DFT results

With rev-vdW-DF2, we obtain for the reaction Mo(N(CH3)2)4* → Mo(N(CH3)2)3* + N(CH3)2* on Mo(110) precovered with 4.6 NH per nm² (periodic surface cell of 1.75 square nanometres) (remark: this method missed its lab check on clean surfaces' barriers) an activation energy from the adsorbed reactant of 0.02 eV, an energy of the activated complex relative to the reactant in the gas phase of -2.89 eV and a transition-state energy relative to that on the clean surface, both referenced to the gas phase of 1.06 eV. With r2SCAN+rVV10//rev-vdW-DF2, we obtain for the elementary step CHCHCHCHCH* + O* → CHCHCHCHC* + OH* on W(110) (remark: not checked against measurements) a reaction energy at infinite separation of the adsorbed species of 0.73 eV. Calculations on cubic NaPd3O4 (#223) (structure optimized with r2SCAN) with r2SCAN + Boltzmann transport with a constant mean free path (remark: this method missed its lab check; the bands' parts of the mean Hall coefficient nearly cancel, so unequal scattering could change even its sign) yield an apparent Hall density at T = 295 K based on the magnitude of the average RH of 8.64 ×10²² cm⁻³ and a Hall mobility at 295 K normalized to a 1 nm mean free path of 0.339 cm²/(V s). With HSE06 (partly with r2SCAN force constants) + T-matrix and Boltzmann transport, we obtain for a substitutional H impurity at the O site (H_{O}) in rhombohedral ZnInGaO4 (#160) (ordered structure, O site coordinated by 1 Ga and 3 Zn, +1 charge state, electron-phonon scattering neglected, defect concentration 1×10²⁰ cm⁻³, directionally averaged) (remark: the same calculation in r2SCAN missed its lab check on dopants that give free carriers; the defect's scattering is probably a little low; the real, disordered material conducts heat much less well; probably a little high, from the phonon mesh) a relative reduction in κph (300 K) of 18 % and a Δ(1/κ) at 300 K of 8.6 m K/kW. With rev-vdW-DF2, we obtain for the reaction Ru(chd)* → Ru(cyclo[CH2CHCHCHCHCH])* + H* on Ru(0001) (chd: 1,3-cyclohexadiene) (remark: the barrier may be too low, as DFT didn't follow the whole path) a length of the breaking C-H bond in the transition state of 1.50 Å, a TS imaginary mode frequency with a frozen slab (absolute value) of 801 cm-1, a net adsorbate charge at the transition state from Bader analysis of 0.21 e and a ZPE difference between transition state and initial state of -0.14 eV. With r2SCAN+rVV10, we obtain for one CH4 molecule in standard-density a-SiO2 network prepared by the bond-switch technique (transition state with closest guest–host pair H···O at 2.18 Å, in one cell's bottleneck, bounded by a ring of 8 Si plus 8 O and centred 2.13 Å from the nearest atom of the glass without the guest) (remark: the glass is a bond-switching model) an ω_harm of the guest (highest mode, fixed host) of 3230 cm-1, a harmonic vibrational frequency of the guest's 2nd highest mode with the glass atoms frozen of 3210 cm-1, a 3rd highest harmonic frequency of the guest (host atoms fixed) of 3170 cm-1, an ω_harm of the guest (4th highest mode, fixed host) of 3070 cm-1, an ω_harm of the guest (5th highest mode, fixed host) of 1580 cm-1 and an ω_harm of the guest (6th highest mode, fixed host) of 1560 cm-1. With HISS, we obtain for F_O in amorphous In-Ga-Zn-O (In:Ga:Zn = 2:3:1) (averaged over sites) (remark: a learned potential made the glass; not checked against measurements) a reaction energy for filling the oxygen vacancy with ½F2 (charge state 0 → +1, Fermi level at the CBM, negative if favorable) of -4.20 eV and a reaction energy for filling the oxygen vacancy with ½F2 (charge state +2 → +1, Fermi level at the CBM, negative if favorable) of -5.26 eV. With r2SCAN-D4//ωB97X-D3(BJ), we obtain for dissociative electron attachment to gas-phase CF3CH2 forming CH2⁻ and CF3 (parent molecule: 2,2,2-trifluoroethyl radical) (remark: not checked against measurements) an Eth (thermochemical, 0 K) of 3.83 eV. Calculations on the entrance-channel complex for gas-phase MoOF4 + SiH(OSiH3)3 → MoO(Si(OSiH3)3)F3 + HF (singlet; second reactant: a molecular model of a hydride; surface modeled: silica) with ωB97M-V//ωB97X-D3(BJ) (remark: not checked against measurements) yield an enthalpy change from the free reactants at 298 K of -59.1 kJ/mol. Calculations on the gas-phase dissociation HfPh(OMe)3 → Hf(OMe)3 + Ph with PBE0-D3(BJ)//ωB97X-D3(BJ) (remark: not checked against measurements) yield a BDE(0 K) of 3.72 eV. With LAK, we obtain for Hf2Ge (I4/mcm) (r2SCAN structure) a ballistic-limit conductance per cross-sectional area, current crossing the (001) plane of 0.522 ×10¹⁵ S/m², a ballistic-limit conductance per cross-sectional area, current crossing the (100) plane of 0.273 ×10¹⁵ S/m², a ballistic-limit conductance per cross-sectional area, current crossing the (110) plane of 0.272 ×10¹⁵ S/m², a ballistic-limit conductance per cross-sectional area, current crossing the (101) plane of 0.462 ×10¹⁵ S/m² and a ballistic-limit conductance per cross-sectional area, current crossing the (111) plane of 0.425 ×10¹⁵ S/m². With r2SCAN, we obtain for tetragonal MoSi2 (#139) (C11b structure, (110)[1-11] shear at a constant hydrostatic pressure of 8 GPa, other stress components relaxed, stress and strain relative to the hydrostatic state) a τ_true(γ = 21%) of 32.9 GPa, a τ_true(γ = 24.5%) of 34.3 GPa, a τ_true(γ = 28%) of 33.9 GPa and a τ_true(γ = 31.5%) of 31.3 GPa. With harmonic transition-state theory on rev-vdW-DF2, we obtain for the loss of one H atom from adsorbed CH3NH2 to the Co(0001) surface, leaving CH2NH2* and H* (remark: this method missed its lab check on barriers) a log10 of the forward rate constant in s⁻¹ at 200 °C of 4.1, a log10 of the forward rate constant in s⁻¹ at 300 °C of 5.6, a log10 of the forward rate constant in s⁻¹ at 400 °C of 6.6, a log10(k_rev/s⁻¹) at 300 °C, per site at unit coverages of 5.2 and a log10 γ at 300 °C, γ = reaction probability per gas-surface collision of -2.3. With ωB97M-V//ωB97X-D3(BJ), we obtain for the gas-phase dissociation CH2FI⁻ (in loosely held pieces) → CHFI⁻ + H (remark: not checked against measurements) a ΔE of dissociation at 0 K of 3.60 eV. Calculations on the H–P complex (H_{i}–P_{Si}) in β-Si3N4 (#176) (charge 0, atom: P with 3 N at 1.73 to 1.79 Å, part of the defect) with r2SCAN yield a ground-state q_Bader(P) of 1.95 e. With transition-state theory with Eckart tunneling on PBE0-D3(BJ)//ωB97X-D3(BJ), we obtain for the gas-phase protolysis WO2Cl2 + HCOOH → WO2(HCOO)Cl + HCl (remark: the same calculation in ωB97M-V missed its lab check on rates; a lower saddle may exist) a log10 of the high-pressure-limit rate constant (cm³ molecule⁻¹ s⁻¹) at 100 °C of -19.2, a log10 of the high-pressure-limit rate constant (cm³ molecule⁻¹ s⁻¹) at 200 °C of -18.1, a log10 of the high-pressure-limit rate constant (cm³ molecule⁻¹ s⁻¹) at 300 °C of -17.4 and a log10 of the high-pressure-limit rate constant (cm³ molecule⁻¹ s⁻¹) at 400 °C of -16.8. With HSE06 (relaxed in HSE06), we obtain for N on O's site in amorphous In-Zn oxide (In:Zn = 1:3) (at an O site originally bonded to Zn at 1.97 Å, Zn at 1.99 Å, Zn at 2.06 Å, In at 2.22 Å, Fermi level at the conduction band minimum, against ½N2 and ½O2) (remark: a learned potential made the glass; not checked against measurements, and a related check on crystals missed; one site in one model) a ΔEf (charge +1) of 5.38 eV, a ΔEf (charge 0) of 4.72 eV and a ΔEf (charge -1) of 3.85 eV. Calculations on a neutral Ne atom interacting with a neutral Cd atom in vacuum (state: lowest found, energy reference: free atoms) with scalar-relativistic LDA (remark: not checked against measurements) yield an interaction energy at a separation of 1.8 Å of 2.565 eV, an interaction energy at a separation of 2 Å of 1.160 eV, an interaction energy at a separation of 2.2 Å of 0.523 eV, an interaction energy at a separation of 2.4 Å of 0.222 eV, an interaction energy at a separation of 2.6 Å of 0.078 eV and an interaction energy at a separation of 2.8 Å of 0.011 eV. Calculations on the N–F complex (N_{O}–F_{O}) in monoclinic HfO2 (#14) (charge +1, spin 1/2, on the O site with 3 Hf at a mean 2.08 Å and the O site with 3 Hf at a mean 2.08 Å, about C1 symmetry, nucleus: O with 3 Hf at 2.04 to 2.14 Å, 2.87 Å from the atom with the most spin) with DD-PBE0 on HSE06 geometries (remark: this charge is never the stable one) yield an isotropic part of the ¹⁷O hyperfine tensor of -7.20 MHz, an anisotropic ¹⁷O hyperfine coupling constant b (A∥ = a + 2b) of -4.77 MHz, an e²qQ/h for ¹⁷O of -0.69 MHz and a net spin within the atom's Voronoi cell of 0.028 electrons. With B2GP-PLYP-D3(BJ)//ωB97X-D3(BJ), we obtain for the gas-phase dissociative electron attachment e⁻ + GeH3(NEtMe) → GeH3⁻ + NEtMe (remark: not checked against measurements) an Eth (thermochemical, 0 K) of 1.51 eV. Calculations on the gas-phase reaction Zr(nPr)(OMe)3 → ZrH(OMe)3 + propene with r2SCAN-D4//PBE0-D3(BJ) (remark: not checked against measurements) yield a ΔH‡ (298 K), one step of 116.3 kJ/mol. Calculations on gaseous SiMe3(OCH2CF3) with PBE0-D3(BJ) yield a magnitude of the dipole moment of 2.28 D, an E_HOMO of -8.05 eV, a calculated ΔE_HOMO-LUMO of 7.75 eV, a zero-point vibrational correction of 417.8 kJ/mol, an absolute entropy at 298 K (standard state) of 471 J/(mol K) and a harmonic ν̃ of the most intense IR band of 1188 cm-1. Calculations on a neutral In atom on Si's site in Si(001) surface with a 2×1 surface unit cell and Cl termination (2.36 nm² simulation cell) with HSE06-D3(BJ)//r2SCAN+rVV10 (remark: r2SCAN+rVV10 missed its lab check) yield a segregation energy from layer 9 to layer 6, negative if favorable of -0.03 eV and a segregation energy from the ninth atomic layer to the top atomic layer, with that site's Cl gone to the gas as ½ Cl2 (negative if favourable) of 0.93 eV. With PBEsol + non-self-consistent spin-orbit coupling on rescaled r2SCAN geometries, we obtain for an unsupported 1.75-nm-thick nanosheet with (0001) faces, made of hexagonal MoP (#187) (11 atomic planes, both outermost planes Mo, [11-20] transport at 300 K) (remark: not checked against measurements) a ballistic conductance per unit width at E − EF = -0.2 eV of 15.2 G₀/nm, a ballistic conductance per unit width at E − EF = -0.1 eV of 14.2 G₀/nm, a ballistic conductance per unit width at E − EF = +0.1 eV of 12.8 G₀/nm and a ballistic conductance per unit width at E − EF = +0.2 eV of 13.1 G₀/nm.